Simulation summary

[r²SCAN] polar orthorhombic (Pca21) ZrO2 with Al on 6.25% of the cation sites, Ga on 6.25% of the cation sites and compensating vacancies on 3.12% of the O sites, stress-free, one quasi-random Zr28Al2Ga2O62 cell, single domain, axis 1 the long one and 3 along the polarization as counted from fluorite (remark: not checked against measurements; the polar phase is strongly distorted): piezoelectric coefficient e33 = -1.12 C m⁻², piezoelectric coefficient e31 = -0.99 C m⁻², piezoelectric coefficient e32 = -1.39 C m⁻², piezoelectric coefficient e15 = -0.15 C m⁻², piezoelectric coefficient e24 = 0.74 C m⁻²
[r²SCAN] wurtzite ZnO (P63mc), vacancy of O next to a vacancy of Zn, in its lowest form at each charge (remark: not checked against measurements): relaxation volume of the defect with charge 0 = 7.2 Å^3, formation energy sensitivity to equibiaxial tensile strain in the (001) plane for the defect with charge 0, ∂E_form/∂ε = -82 meV/%, formation energy change per unit tensile strain under [100] uniaxial stress, defect charge 0 = -22 meV/%
[HSE06 (partly with r2SCAN force constants) + T-matrix and Boltzmann transport] magnesium oxide, V_Mg, charge state -2, free-carrier scattering neglected, defect concentration 1 × 10²⁰ cm⁻³ (remark: the same calculation in r2SCAN missed its lab check on dopants that give free carriers; the defect's scattering is probably a little low; the change in the bonds probably reaches beyond the atoms calculated; a lower structure may have been missed; this charge state may not be the stable one): mean defect-induced phonon scattering rate at 2 THz = 0.41 ns⁻¹, mean defect-induced phonon scattering rate at 3 THz = 2.0 ns⁻¹, mean defect-induced phonon scattering rate at 4 THz = 6.8 ns⁻¹, mean defect-induced phonon scattering rate at 6 THz = 54 ns⁻¹, mean defect-induced phonon scattering rate at 8 THz = 140 ns⁻¹, mean defect-induced phonon scattering rate at 12 THz = 190 ns⁻¹
[PBE0-D3(BJ)/SMD//B3LYP-D4] Si–N bond cleavage by H2O in the hydrogen-rich nitride or polysilazane cluster model SiH3-NHSiH3 in aqueous solution, 3 additional explicit water molecules, pure water, associative mechanism (remark: this method missed its lab check; a structure keeps a stray imaginary mode): Gibbs energy of the third transition state relative to the separated reactants (Si-N breaks and Si-O breaks, 25 °C) = 90.0 kJ/mol
[r2SCAN-D4//ωB97X-D3(BJ)] gas-phase dissociative electron attachment e⁻ + CH3CO → CMe⁻ + O, parent molecule: acetyl radical (remark: not checked against measurements): thermochemical threshold at 0 K = 7.26 eV
[RPBE//rev-vdW-DF2] adsorbed HCHO on the Ni-terminated (100) surface of δ-Ni2Si (axis convention b < a < c) (remark: the same calculation in rev-vdW-DF2 missed its lab check): adsorption energy E_ads (negative = bound) = -0.44 eV, formation energy taking CH4(g), H2O(g) and H2(g) as reference states = 1.93 eV
[GGA-PBEsol] OH-terminated α-Al2O3(0001) with 15.3 bridging OH nm⁻², band of the bend of OH bonded to two Al and Hf (the higher in wavenumber of 2 such; 2 modes per cell) at the reacting site after the step O-H* + HfCl4 → O-HfCl3* + HCl, slab model with a cell area of 1.4 nm² (remark: such values missed their lab check in r2SCAN+rVV10; the product may have lower forms): ω_harm (intensity-weighted mean) = 1090 cm-1
[rev-vdW-DF2] NH2 on NH-precovered Mo(110) (12.5 NH/nm²), periodic surface cell of 1.12 square nanometres (remark: this method missed its lab check on clean surfaces): formation energy (reference species: NH3(g), H2(g)) = -0.62 eV, change in E_ads with respect to the pristine surface (positive = less strongly bound) = 0.62 eV
[PBE0-D3(BJ)//ωB97X-D3(BJ)] the gas-phase dissociative electron attachment e⁻ + CF3COF → CF3⁻ + FCO, parent molecule: trifluoroacetyl fluoride (remark: not checked against measurements): thermochemical threshold at 0 K = 2.19 eV
[r2SCAN+rVV10] amorphous ZrO2, reaction Zr-O + H2 → Zr-H + H-O of one molecule with one Zr-O bond, at one 2.01 Å bond picked for a low transition state, with the attacked Zr bonded to 7 O, and the leaving O to 2 Zr at an angle of 150° to the bond, at the transition state (remark: a learned potential made the glass; other bonds change too; the attacked bond doesn't fully break): partial-Hessian imaginary frequency (remaining host atoms fixed) = 702 cm-1, Zr···O separation of the attacked centre and the leaving atom = 2.16 Å, distance between the attacked Zr and the attacking H of the molecule = 2.23 Å, interatomic distance between the reacting molecule's attacking H and the migrating H = 0.95 Å, distance between the leaving O and the transferred H = 1.26 Å
[HSE06 on r2SCAN+rVV10 geometries] rock-salt AlN doped with 25 at.% Cr (cation basis), unstressed, disorder represented by a single Al36Cr12N48 quasirandom cell (remark: this method missed its lab check; an electronic state is unsure): calculated energy band gap (counting any defect levels) = 2.90 eV
[rev-vdW-DF2] 5-layer stack of WSe2 in AbA BcB CbC BcB CaC stacking, site order: bottom to top, uppercase = anion (remark: not checked against measurements): avg. ESP at layer 2 atoms minus avg. ESP at layer 1 atoms (bottom-up numbering) = -41.9 mV, avg. ESP at layer 3 atoms minus avg. ESP at layer 2 atoms (bottom-up numbering) = -1.0 mV, avg. ESP at layer 4 atoms minus avg. ESP at layer 3 atoms (bottom-up numbering) = -0.7 mV, avg. ESP at layer 5 atoms minus avg. ESP at layer 4 atoms (bottom-up numbering) = -61.1 mV
[PBEsol on HSE06 geometries] 4H-silicon carbide, Ti interstitial (Ti_i), 4H polytype, charge 0, spin 1, about Cs symmetry, nucleus: Ti with 6 C at 2.13 to 2.36 Å and 6 Si at 2.20 to 2.46 Å, part of the defect and with the most spin (remark: transition-metal guests' couplings missed their lab check; the ground state is unsure; the orbital term is left out, and may be large): axial component of the ⁴⁷Ti hyperfine tensor, (A∥ − a_iso)/2 = -2.61 MHz
[CCSD(T)//ωB97X-D3(BJ)] gas-phase electron-impact dissociative ionization e + MnBr2 → MnBr⁺ + Br + 2e (remark: not checked against measurements): thermochemical threshold at 0 K = 11.70 eV
[r2SCAN ΔSCF on r2SCAN+rVV10 geometries] amorphous InGaZnO4 with 6.9 OH per nm², N atom (in C11H24N3Zr; bonded to H, 2 C and Zr; donating an H bond to O) of reacted ZrCp(NMe2)3 (turned into C11H24N3Zr (with H from the slab, on Ga and O)), coverage 0.86 per nm² (remark: not checked against measurements; one small patch, and a learned potential made the glass; the surface is metastable, as it has a lower form; other products may be lower): XPS chemical shift of N 1s relative to nitrogen bonded to 2 C and Zr in gaseous cyclopentadienyl tris(dimethylamino)zirconium = 2.01 eV, initial-state part of the N 1s shift (relative to N bonded to 2 C and Zr in gaseous ZrCp(NMe2)3) = 2.51 eV, final-state (screening) part of the N 1s shift (relative to N bonded to 2 C and Zr in gaseous ZrCp(NMe2)3) = -0.50 eV
[r2SCAN+rVV10] bare Cu(111), (cyclopentadienyl)tris(dimethylamido)hafnium adsorbed on a full inhibitor layer of butylamine (bound by BuNH2 → C4H10N* + ½ H2; 6.1 per nm²), 1.48 nm² cell: nearest molecule-to-inhibitor H-H distance = 2.28 Å, z(Hf, precursor) − z(top heavy atom, undisturbed layer) = 4.5 Å, q_Bader of the adsorbed molecule = 0.00 e